Calculated properties

| compound | symmetry | functional | density of states within about 0.2 eV of the Fermi energy [states/eV per atom] |
|---|---|---|---|
| hexagonal PdAgH3 | No. 194 | LDA | 0.136 |